{"formula": "one Mg atom incorporated in the a-SiC:H network with 42% H", "case": "charge 0, mean over cells' lowest sites", "xc": "HSE06 on r2SCAN geometries", "remark": "not checked against measurements; the glass is a bond-switching model", "insertion energy relative to an isolated Mg atom [eV]": -0.41}
{"formula": "Al2Ti", "sg": "Cmmm", "case": "0.2 at.% excess Al, with the a axis shorter than b", "xc": "PBEsol + dilute-defect thermodynamics", "remark": "the same calculation in r2SCAN missed its lab check on diffusion in compounds; a lower path may exist", "effective activation energy of Ti vacancy diffusion along the c axis at 300 °C (formation + migration) [eV]": 3.81, "effective E_a of diffusion by the divacancy mechanism at 300 °C, c direction, sum of formation and migration energies [eV]": 4.35}
{"formula": "w-Al₀.₇₅Sc₀.₂₅N with 6.25% Hf and 2.08% compensating vacancies on the cation sublattice", "case": "(0001) film at -2% biaxial strain, one quasi-random Al32Sc12Hf3N48 cell, single domain", "xc": "LDA", "remark": "not checked against measurements", "e33 [C/m²]": 2.54, "e31 [C/m²]": -0.78, "e15 [C/m²]": -0.38, "effective piezoelectric stress coefficient e31,f of a clamped film [C/m²]": -2.31}
{"formula": "the gas-phase reaction YCl3(py) → YCl3 + pyridine", "case": "py: pyridine", "xc": "a collision-limit estimate on ωB97M-V//PBE0-D3(BJ)", "remark": "not checked against measurements", "upper-limit estimate of log10(k_∞ / s⁻¹) at T = 200 °C": 0.4, "upper-limit estimate of log10(k_∞ / s⁻¹) at T = 300 °C": 3.4, "upper-limit estimate of log10(k_∞ / s⁻¹) at T = 400 °C": 5.6}
{"formula": "pristine p(2×2)-reconstructed Si(100) with buckled dimers", "case": "C atom (bonded to 3 H and Si; one of 3 alike) of intact adsorbed SiHMe3, coverage 0.85 per nm²", "xc": "r2SCAN ΔSCF on r2SCAN+rVV10 geometries", "remark": "not checked against measurements", "core-level C 1s binding-energy shift (relative to C bonded to 3 H and Si in gaseous SiHMe3) [eV]": -0.38, "initial-state part of the C 1s shift (relative to C bonded to 3 H and Si in gaseous SiHMe3) [eV]": 1.34, "final-state (screening) part of the C 1s shift (relative to C bonded to 3 H and Si in gaseous SiHMe3) [eV]": -1.72}
{"formula": "AlBr + I⁺ dissociation channel of isolated AlBrI⁺", "xc": "ωB97M-V//ωB97X-D3(BJ)", "remark": "not checked against measurements", "0 K dissociation energy [eV]": 4.39}
{"formula": "reaction cyclo[CH(SiH3)CHCHCHCH]* → (Cp)* + SiH3* on Sc/Si-terminated ScSi(010) (axes c < a < b)", "xc": "RPBE//rev-vdW-DF2", "remark": "the program warned about an electronic state", "activation energy (E_a) relative to the adsorbed reactant state [eV]": 0.37}
{"formula": "PH₃/GaAs(110), clean surface", "case": "coverage 0.74 per nm², intact", "xc": "RPBE-D3//r2SCAN+rVV10", "remark": "the same calculation in r2SCAN+rVV10 missed its lab check", "adsorption energy (negative if bound) [eV]": -0.62}
{"formula": "manganese adatom on silver (111)", "xc": "RPBE", "remark": "the same calculation in r2SCAN+rVV10 missed its lab check on metal adatoms", "adsorption energy referenced to the isolated gas-phase atom (negative if bound) [eV]": -1.407}
{"formula": "Ca₂MgPd₂", "sg": "Immm", "xc": "RPBE", "remark": "not checked against measurements", "A_FS (sum of spin-up and spin-down) [Å⁻²]": 20.5, "⟨v_F⟩ [×10⁵ m/s]": 7.34, "g(E_F), electronic density of states per atom at the Fermi level [states/(eV atom)]": 0.444}
{"formula": "(0001) face of ruthenium with 25% of its hcp hollows filled by oxygen in a 2×2 superstructure", "case": "O atom (bonded to C, and to Ru of the surface) of intact adsorbed COS, coverage 0.99 per nm²", "xc": "r2SCAN ΔSCF on r2SCAN+rVV10 geometries", "remark": "its lab check passed, but had no case like this; partly dissociated, with a bond stretched by over 18%; at best metastable, as a reacted form is lower", "O 1s XPS peak position on a Fermi-referenced binding-energy scale calibrated with one measured line [eV]": 530.51}
{"formula": "second transition state in the aqueous cleavage of the Si-N bond of Si(NH2)2F-NHSiH3 (a cluster model of silicon nitride) by F⁻", "case": "6 further explicit waters, etchant at 1 mol/L, associative path; at this point: 2 H transfers", "xc": "ωB97M-V/SMD//B3LYP-D4", "Si-N WBO (bond to leaving group)": 0.69, "IAO charge on the central Si atom [e]": 1.78, "leaving N atom charge (IAO) [e]": -1.16}
{"formula": "[Ga(CH₄N₂O)(H₂O)₅]³⁺ dissolved in water", "case": "octahedral, singlet, ligand bound by 1 carbonyl O; ligand, in any protonation state: urea", "xc": "B3LYP-D4/C-PCM with no outer waters", "largest harmonic wavenumber [cm^-1]": 3789}
{"formula": "amorphous SiO2 with 4.1 OH per nm²", "case": "C atom (in C3H7ClSi; bonded to 3 H and C) of the adsorbed product of the step O-H* + O-Si(nPr)Cl2* → (O)2Si(nPr)Cl* + HCl (earlier: Si(nPr)Cl3 binds at O-H and loses Cl as HCl), coverage 0.69 per nm²", "xc": "PBEsol ΔSCF on r2SCAN+rVV10 geometries", "remark": "not checked against measurements; one small patch, and a learned potential made the glass; the surface is metastable, as it has a lower form; the product may have lower forms", "core-level C 1s binding-energy shift (relative to C bonded to 3 H and C in gaseous Si(nPr)Cl3) [eV]": -0.46}
{"formula": "amorphous TiO₂ film surface with an areal OH density of 4.1/nm²", "case": "reaction O-[C3H9Si]* + MoO2Cl2 → O-MoOCl2(O[C3H9Si])* at a full inhibitor layer of (dimethylamino)trimethylsilane (bound by SiMe3(NMe2) + H* → SiC3H9* + C2H7N; 3.4 per nm²), less one molecule per cell,, 1.46 nm² cell, gas at 10 Pa", "xc": "transition-state theory on optB88-vdW//r2SCAN+rVV10", "remark": "not checked against measurements; one patch of a glass that a learned potential made; the product can fall back, so it assumes a further step that takes 1 s; with estimated vibrations", "log10 of the net turnover frequency in s⁻¹ at 250 °C, neglecting competing reactions": -8.4, "log10 of the net turnover frequency in s⁻¹ at 400 °C, neglecting competing reactions": -8.4, "log10 of the net turnover frequency in s⁻¹ at 550 °C, neglecting competing reactions": -9.5}
{"formula": "aqueous Si(OSiH₃)₂(GeH₃)-GeH₃ + HO₂⁻ reaction (oxidation at the Si–Ge bond, cluster model of SiGe under native oxide)", "case": "3 further explicit waters, etchant at 1 mol/L, multistep oxidation", "xc": "ωB97M-V/C-PCM//B3LYP-D4", "remark": "this method missed its lab check; the change with temperature is unreliable; rough, as its top isn't a saddle; ωB97M-V's barriers for Ge and SiGe are far above those from measured etch rates", "common logarithm of the transition-state theory (TST) rate per bond per second in 1 molar etchant at 80 °C": 5.8}
{"formula": "germanium (Ge)", "sg": "Fd-3m", "case": "antimony at a substitutional germanium site at the extrinsic stacking fault on the (111) plane, charge +1, relative to its site in the bulk", "xc": "HSE06 on r2SCAN geometries (VASP)", "remark": "not checked against measurements", "segregation energy in a cubic-stacked layer 1.2 Å from the fault centre [eV]": -0.023, "E_site at d = 2.0 Å from the fault center (hexagonal layer) [eV]": -0.048}
{"formula": "bare copper(111) versus amorphous SiO₂, OH coverage 4.1 nm⁻²", "case": "initial uptake of isopropoxodimethylaluminium after the inhibitor bis(dimethylamino)dimethylsilane (100 Pa; a layer with a one-molecule gap in each cell wherever it stays), precursor at 10 Pa", "xc": "transition-state theory on optB88-vdW//r2SCAN+rVV10 (no better than guessing on published processes)", "remark": "r2SCAN+rVV10 missed its lab check on sticking probabilities; first steps on ideal surfaces, not a film's selectivity; one patch of a glass that a learned potential made; the reference surface relaxed to a lower form; the slab has a lower form; this approach missed its lab check on selectivity; uptake on Cu(111) may be too high; uptake on SiO2 may be too high", "log10 uptake rate on Cu(111) minus log10 uptake rate on SiO₂ at 150 °C": -0.1, "log10 uptake rate on Cu(111) minus log10 uptake rate on SiO₂ at 250 °C": -0.5}
{"formula": "HZO (HfZrO₄)", "sg": "Pc", "case": "Hᵢ-F_{O}, polar orthorhombic phase, Hf and Zr in alternate (001) planes, charge 0, at a 3-fold site of O, C1 symmetry, local vibrational mode: the 2nd highest of 3", "xc": "r2SCAN", "harmonic vibrational wavenumber [cm^-1]": 1218, "harmonic mode frequency ω (96-site supercell, Brillouin zone sampled at one point) [cm^-1]": 1200, "harmonic vibrational frequency of the deuterated defect (H → D) [cm^-1]": 889}
{"formula": "an adatom of H on free-standing monolayer phosphorene", "xc": "dielectric-dependent range-separated hybrid r2SCAN", "remark": "such values missed their lab check", "(0/+1) defect level above the top of the valence band [eV]": 0.93, "(0/+1) defect level below the bottom of the conduction band [eV]": 1.22, "defect level ε(+1/0) with respect to the vacuum level [eV]": -4.83, "(-1/0) defect level above the top of the valence band [eV]": 1.69, "(-1/0) defect level below the bottom of the conduction band [eV]": 0.47, "defect level ε(0/-1) with respect to the vacuum level [eV]": -4.07}
{"formula": "wurtzite-type AlN with yttrium substituted on 33.3% of the cation sites", "case": "(0001) film at 0% biaxial strain, one quasi-random Al32Y16N48 cell", "xc": "r2SCAN+rVV10", "effective coordination number of aluminum": 3.9, "average bond length l_av of Al [Å]": 1.922, "effective coordination number of yttrium": 4.1, "average bond length l_av of Y [Å]": 2.228, "effective coordination number of nitrogen": 3.4, "average bond length l_av of N [Å]": 1.967}
{"formula": "an isolated pair of neutral Ar and Hf atoms", "case": "lowest electronic state found, spin-unrestricted", "xc": "scalar-relativistic r2SCAN", "⟨S²⟩ at 1.3 Å": 1.01, "⟨S²⟩ at 1.4 Å": 1.01, "⟨S²⟩ at 1.5 Å": 1.01, "⟨S²⟩ at 1.6 Å": 2.18, "⟨S²⟩ at 1.8 Å": 2.20, "⟨S²⟩ at 2 Å": 2.21}
{"formula": "HfSiO4", "sg": "I41/amd", "case": "interstitial F", "xc": "DD-RSH-CAM", "remark": "a lower state may be missing; this method missed its lab check", "minimum stable charge state [e]": -1}
{"formula": "gaseous GeHMeCl", "case": "name: chlorohydrido(methyl)germanium", "xc": "ωB97M-V without VV10//ωB97X-D3(BJ)", "remark": "not checked against measurements", "electronic contribution to the mean static polarizability [Å³]": 9.20}